Calculated properties

Q: What does DD-PBE0 on HSE06 geometries give for substitutional Ge on the Al site next to substitutional Be on the Al site in AlN (aluminium nitride) (charge -1, spin 1/2, about Cs symmetry, nucleus: Al with 4 N at 1.89 to 1.91 Å, 2.94 Å from the atom with the most spin, mean of 2 alike, the lower in isotropic coupling's size of 2 such) (remark: this charge is never the stable one; the isotropic part lacks core polarization)?
A: The ²⁷Al isotropic hyperfine coupling constant is -8.32 MHz and the ²⁷Al anisotropic hyperfine constant b (A∥ = a + 2b) is 0.32 MHz.